Crystal & Case & Theory & Remark & Result \\
\hline
ligand redistribution MoF6(g) + AlCl3(g) → MoClF5(g) + AlCl2F(g) & - & ωB97M-V//ωB97X-D3(BJ) & not checked against measurements & reaction enthalpy at 298 K 10.6 kJ/mol; Gibbs energy of reaction at 100 °C and 1 bar 2.2 kJ/mol; Gibbs energy of reaction at 200 °C and 1 bar -0.1 kJ/mol; Gibbs energy of reaction at 300 °C and 1 bar -2.4 kJ/mol; Gibbs energy of reaction at 400 °C and 1 bar -4.6 kJ/mol \\
the gas-phase abstraction IrF6 + CH3 → IrF5 + CH3F & - & CCSD(T)//ωB97X-D3(BJ) & the same calculation in ωB97M-V missed its lab check on transition metals' reaction enthalpies; a ground state's spin is unsure; strong spin-orbit coupling is left out & reaction enthalpy at 298 K -141.7 kJ/mol \\
gas-phase reaction Se(NEtMe)2 → Se(NHMe)(NEtMe) + C2H4 & - & ωB97M-V//PBE0-D3(BJ) & not checked against measurements & reaction enthalpy at 298 K 80.7 kJ/mol; Gibbs energy of reaction at 298 K and 1 bar 31 kJ/mol; Gibbs energy of reaction at 500 K and 1 bar -5 kJ/mol; Gibbs energy of reaction at 700 K and 1 bar -39 kJ/mol \\
gas-phase reaction Al(N(CH3)2)2(EtCp) → Al(N(CH3)2)(EtCp) + N(CH3)2 & - & r2SCAN-D4//PBE0-D3(BJ) & not checked against measurements & reaction enthalpy at 298 K 323.7 kJ/mol \\
gas-phase reaction Y(OtBu)3 + NH3 → Y(NH2)(OtBu)2 + tBuOH & - & r2SCAN-D4//PBE0-D3(BJ) & not checked against measurements & reaction enthalpy at 298 K 81.8 kJ/mol \\
gas-phase reaction RuH2(PF3)4 → RuH2(PF3)3 + PF3 & - & r2SCAN+rVV10//PBE0-D3(BJ) & the same calculation in ωB97M-V missed its lab check & reaction enthalpy at 298 K 198.1 kJ/mol \\
gas-phase reaction Si(OMe)3(OEt) → SiH(OMe)3 + MeCHO & - & ωB97M-V//PBE0-D3(BJ) & not checked against measurements & reaction enthalpy at 298 K 184.8 kJ/mol; Gibbs energy of reaction at 298 K and 1 bar 130 kJ/mol; Gibbs energy of reaction at 500 K and 1 bar 91 kJ/mol; Gibbs energy of reaction at 700 K and 1 bar 52 kJ/mol \\
gas-phase reaction CH3CH2OH + cyclo[OSiH2OSiH2] → CH3CH2OSiH2OSiH2OH & second reactant: a molecular model of a siloxane ring of two Si; surface modeled: silica & CCSD(T)//ωB97X-D3(BJ) & not checked against measurements & reaction enthalpy at 298 K -130.9 kJ/mol \\
the gas-phase reaction Hf(N(CH3)2)3Cp + Si(OH)(NH2)3 → Hf(OSi(NH2)3)(N(CH3)2)3 + CpH & second reactant: a molecular model of a silanol on nitride; surface modeled: silicon nitride & ωB97M-V//ωB97X-D3(BJ) & not checked against measurements; the new group bends back onto the metal, which a surface may not allow & reaction enthalpy at 298 K -14.7 kJ/mol; Gibbs energy of reaction at 100 °C and 1 bar -10.4 kJ/mol; Gibbs energy of reaction at 200 °C and 1 bar -8.4 kJ/mol; Gibbs energy of reaction at 300 °C and 1 bar -6.0 kJ/mol; Gibbs energy of reaction at 400 °C and 1 bar -3.5 kJ/mol \\
the gas-phase reaction TiH4 + NH3 → TiH3(NH2) + H2 & - & CCSD(T)//PBE0-D3(BJ) & not checked against measurements & reaction enthalpy at 298 K -139.4 kJ/mol \\
the gas-phase reaction ZnH(NEtMe) → ZnH(NHMe) + C2H4 & - & ωB97M-V//PBE0-D3(BJ) & not checked against measurements & reaction enthalpy at 298 K 81.4 kJ/mol; Gibbs energy of reaction at 298 K and 1 bar 32 kJ/mol; Gibbs energy of reaction at 500 K and 1 bar -1 kJ/mol; Gibbs energy of reaction at 700 K and 1 bar -34 kJ/mol \\
gas-phase abstraction Ir(acac)(cod) + H → Ir(cyclo[CH2CH2CHCHCH2CHCHCH])(acac) + H2 & acac: acetylacetonate, cod: 1,5-cyclooctadiene & r2SCAN-D4//ωB97X-D3(BJ) & the same calculation in ωB97M-V missed its lab check on transition metals' reaction enthalpies & reaction enthalpy at 298 K -69.4 kJ/mol \\
gas-phase reaction Si(iBu)4 → SiH(iBu)3 + Me2C=CH2 & - & ωB97M-V//PBE0-D3(BJ) & not checked against measurements & reaction enthalpy at 298 K 111.1 kJ/mol; Gibbs energy of reaction at 298 K and 1 bar 51 kJ/mol; Gibbs energy of reaction at 500 K and 1 bar 9 kJ/mol; Gibbs energy of reaction at 700 K and 1 bar -32 kJ/mol \\
gas-phase reaction Sb(OMe)3 + NH3 → Sb(NH2)(OMe)2 + MeOH & - & r2SCAN-D4//PBE0-D3(BJ) & not checked against measurements & reaction enthalpy at 298 K 32.6 kJ/mol \\
the gas-phase reaction Ir(MeCp)(chd) + H2 → IrH(chd) + MeCpH & chd: 1,3-cyclohexadiene & ωB97M(2)//PBE0-D3(BJ) & not checked against measurements & reaction enthalpy at 298 K 277.5 kJ/mol \\
gas-phase reaction Ni(CH2CHCH2)Cp → Ni + cyclo[CH(CH2CHCH2)CHCHCHCH] & - & optB88-vdW//PBE0-D3(BJ) & not checked against measurements; a ground state's spin is unsure & reaction enthalpy at 298 K 403.4 kJ/mol \\